Task: estimate the TM result for the (110) surface of MgYPt2 (space group P4/mmm) (7.3 Å film) (remark: doubtful).
Answer: density of electronic states g(E) within roughly 0.2 eV on either side of the Fermi level 0.306 states/eV per atom

Q: What does MS0 give for the (11-20) surface of rhombohedral AlAuSr2 (space group No. 160) (9.0 Å film)?
A: The density of electronic states g(E) within roughly 0.2 eV on either side of the Fermi level is 0.886 states/eV per atom.

Q: What does HSE12s give for monoclinic ZnCa3Sr (space group No. 8)?
A: The density of electronic states g(E) within roughly 0.2 eV on either side of the Fermi level is 0.965 states/eV per atom.

Task: estimate the vdW-DF3-opt1 result for a (110) film of HfAuCuIn (about 9 Å thick, with Ni for the outermost Cu).
Answer: density of electronic states g(E) within roughly 0.2 eV on either side of the Fermi level 0.631 states/eV per atom

Task: estimate the HSE12 result for a 2D sheet of rhombohedral TaZr3S8 (space group No. 166) (1 layer).
Answer: density of electronic states g(E) within roughly 0.2 eV on either side of the Fermi level 0.350 states/eV per atom

Task: estimate the HISS result for a (100)-oriented slab of PdMgSr (about 8 Å thick, with Au for the outermost Pd) (remark: doubtful).
Answer: density of electronic states g(E) within roughly 0.2 eV on either side of the Fermi level 0.426 states/eV per atom

Q: What does DFT-PBEsol give for the (10-10) surface of hexagonal Zn5Pd (space group No. 189) (8.2 Å film)?
A: The density of electronic states g(E) within roughly 0.2 eV on either side of the Fermi level is 0.239 states/eV per atom.

Task: estimate the DFT-PBEsol result for the (110) surface of tetragonal Sn3CdTe4 (space group No. 123) (15.5 Å film) (remark: doubtful).
Answer: density of electronic states g(E) within roughly 0.2 eV on either side of the Fermi level 0.186 states/eV per atom

Q: What does optB88-vdW give for the (001) surface of orthorhombic Ga2PtLa (space group No. 63) (8.6 Å film)?
A: The density of electronic states g(E) within roughly 0.2 eV on either side of the Fermi level is 0.951 states/eV per atom.

Task: estimate the DFT-r2SCAN result for the (110) surface of FeSi2 (space group Fm-3m) (7.6 Å film).
Answer: density of electronic states g(E) within roughly 0.2 eV on either side of the Fermi level 0.667 states/eV per atom

Q: What does DFT-PBEsol give for a (001) film of Ca8Mg2Rh (about 13 Å thick (on the ordered crystal's own axes), with Sr for the outermost Ca)?
A: The density of electronic states g(E) within roughly 0.2 eV on either side of the Fermi level is 0.988 states/eV per atom.

Q: What does DFT-PBEsol give for orthorhombic SnIn2Pd2RhY3 (space group No. 38)?
A: The density of electronic states g(E) within roughly 0.2 eV on either side of the Fermi level is 0.679 states/eV per atom, the G_Hill is 37.72 GPa, the Hill-averaged Young's modulus is 100.9 GPa, the Poisson's ratio (Voigt–Reuss–Hill average) is 0.338, the longitudinal wave velocity of the polycrystalline aggregate is 4.331 km/s and the shear sound speed (polycrystalline) is 2.143 km/s.